Calculated properties

Q: What does r2SCAN give for an As vacancy near the interface of Al2O3 on In0.5Ga0.5As(110) (3.1 Å into the In0.5Ga0.5As from interface 1, the upper (110) face of In0.5Ga0.5As against Al2O3, at a site bonded to 2 Ga + 2 In, Fermi level at the VBM of In0.5Ga0.5As, against grey As) (remark: one site in one model; includes a wider rearrangement of the stack; not converged with the cell's size; not checked against measurements)?
A: The formation energy of the defect with charge q = -1 is 2.33 eV, the formation energy of the defect with charge q = -2 is 2.88 eV and the formation energy of the defect with charge q = -3 is 3.64 eV.

Q: What does PBEsol on r2SCAN geometries give for W on Al's site in Mo3Al in Pm-3n (rich limits set by the pure elements or spontaneous vacancies, ignoring other compounds) (remark: not checked against measurements)?
A: The heat of solution of bulk tungsten at the Mo-rich limit is 0.79 eV and the heat of solution of bulk tungsten at the Al-rich limit is 1.74 eV.

Q: What does ωB97X-D3(BJ) give for the pre-reaction complex of the gas-phase oxidative addition IrCl3 + CH3CH2I → Ir(C2H5)Cl3I (triplet)?
A: The ΔS with respect to the free reactants at 298 K and 1 bar is -165.7 J/(mol K), the Hirshfeld fragment charge (first reactant) is -0.37 e and the N_α − N_β on the first reactant fragment is 1.93.

Q: What does PBEsol ΔSCF on HSE06 geometries give for an O atom (bonded to 1 H at 0.99 Å, 1 Al at 1.94 Å and 1 In at 2.27 Å; bonded to the added H; 0.6 Å into the amorphous In3GaZn2O8 from the interface) at an In vacancy with added H (charge 0; 1.7 Å into the amorphous In3GaZn2O8 from the interface) in a stack of a-Al2O3-coated a-In3GaZn2O8 (remark: atoms' shifts narrowly missed their lab check; one small model of the interface)?
A: The O 1s chemical shift from the average binding energy in the bulk-like region of the amorphous In3GaZn2O8 in the absence of the defect is 0.86 eV, the O 1s ΔBE (initial-state part, ref. mean BE inside a-In3GaZn2O8 without the defect) is -0.13 eV and the final-state shift ΔE_FS(O 1s) vs. the mean line inside a-In3GaZn2O8 without the defect is 0.99 eV.

Q: What does DD-r2SCAN + one-dimensional multiphonon theory with HSE06 coupling give for N incorporated on the O sublattice in magnesium oxide (MgO) (net spin 1 μB at charge +4 and 0 μB at charge +3) (remark: it has rearranged away from the named sites; an unsure charge correction; the repulsion is overstated; such values missed their lab check badly, and real capture can be far faster)?
A: The direct non-radiative multiphonon capture cross-section for holes at 300 K, defect initially in charge state +3 is 1.7e-24 cm².

Task: estimate the RPBE//rev-vdW-DF2 result for the reaction SiH3Cl* → SiH2Cl* + H* on Si-terminated NiSi2(111) precovered with 9.5 Cl per nm² (1.15 nm² cell) (remark: the surface itself rearranges; the layer rearranges into a higher form than its reference, and a lower one may exist; the reactant is unbound in this method, so this means little).
Answer: forward barrier E_a,fwd, referenced to the adsorbed reactant 2.75 eV

Task: estimate the result of a mean-field microkinetic model on optB88-vdW//rev-vdW-DF2 (worse than guessing on published processes) for thermal ALD of iridium on Ir(211) from (1,5-cyclooctadiene)(cyclopentadienyl)iridium and O3 (doses: 10 Pa for 2 s then 100 Pa for 10 s, with 5 s purges, cod: 1,5-cyclooctadiene) (remark: this model missed its lab check; every site acts as a step edge in the model; the precursor already loosens a ligand as it lands; the model has no sink for the precursor's carbon, so any that stays limits growth; crowding rests on a rough rule; saturation is unsure, as dense layers rebuild the surface; no growth of Ir, with solid IrO2 favoured; that may be false, as this functional puts deposition too far uphill).
Answer: net number of Ir atoms deposited per unit area per cycle at 100 °C 0.00 atoms/nm²

Q: What does ωB97X-D3(BJ) give for the Ga(CH3)3 + HBr → Ga(CH3)2Br + CH4 protolysis transition state in the gas phase (singlet path)?
A: The imaginary-mode wavenumber (magnitude) is 734 cm^-1 and the Hirshfeld fragment charge (first reactant) is 0.04 e.